At the HSE06 level, O-site N near the a-Al2O3/a-In3GaZn2O8 interface (5.3 Å from interface 1 in a-Al2O3, coordinated by 4 Al) (remark: one site in one model; this method missed its lab check; includes rebonding) shows a ΔQ = (Σ m_i ΔR_i²)^½ between charge states +1 and 0 of 10.4 amu^½ Å.
According to HISS, Ti on Si's site next to interstitial H in beta-Si3N4 (P63/m) (net spin 1 μB at charge 0 and 0 μB at charge -1, in a metastable form at charge 0) has a ΔQ in the one-dimensional configuration coordinate diagram (0/-1) of 3.40 amu^½ Å and a largest single-atom relaxation between charge states 0 and -1 of 1.17 Å.
According to HSE06, a Ni atom occupying a Ti lattice site in anatase (O2Ti) (total spin moment of 2 μB in the +2 charge state and 1 μB in the +1 charge state) (remark: the same atoms are lower as another defect) has a ΔQ in the one-dimensional configuration coordinate diagram (+2/+1) of 2.45 amu^½ Å and a largest single-atom relaxation between charge states +2 and +1 of 0.26 Å.
At the HISS level, a N atom occupying an O lattice site paired with a Zn monovacancy in monoclinic GaInO4Zn (P2/m) (cation-ordered structure, O site coordinated by 2 Ga + 2 Zn, average distance 2.03 Å, total magnetic moment 0 μB for q = -1 and 1 μB for q = -2, metastable configuration for q = -1) (remark: one charge is never the lowest (negative U); a lower electronic state was found) shows a ΔQ in the one-dimensional configuration coordinate diagram (-1/-2) of 2.33 amu^½ Å and a largest single-atom relaxation between charge states -1 and -2 of 0.13 Å.
At the HSE06 level, a vacancy of C next to interstitial H in C (Fd-3m) (net spin 1 μB at charge 0 and 2 μB at charge -1) (remark: may be a broken-symmetry spin state) shows a ΔQ in the one-dimensional configuration coordinate diagram (0/-1) of 0.35 amu^½ Å and a largest single-atom relaxation between charge states 0 and -1 of 0.05 Å.
According to HSE06, Be on Si's site next to Mg on Si's site in 4H-SiC (P63mc) (on the hexagonal site of Si and the hexagonal site of Si, net spin 2 μB at charge 0 and 1 μB at charge -1, in a metastable form at charge -1) (remark: the spin is unsure) has a ΔQ in the one-dimensional configuration coordinate diagram (0/-1) of 0.76 amu^½ Å and a largest single-atom relaxation between charge states 0 and -1 of 0.07 Å.
According to HSE06, a near-interface V_Ga for SiO2 on polar-face GaN (0.6 Å inside GaN from its Ga-polar (0001) interface with SiO2 (interface 1), bonded to 3 N and 1 O) (remark: one site in one model; one charge is only metastable; includes a wider rearrangement of the stack; not converged with the cell's size; this method missed its lab check) has a ΔQ = (Σ m_i ΔR_i²)^½ between charge states +4 and +3 of 2.4 amu^½ Å.
At the HSE06 level, a Ga atom occupying a Zn lattice site paired with a Zn monovacancy in OZn (total spin moment of 2 μB in the +1 charge state and 1 μB in the 0 charge state) shows a ΔQ in the one-dimensional configuration coordinate diagram (+1/0) of 2.56 amu^½ Å and a largest single-atom relaxation between charge states +1 and 0 of 0.17 Å.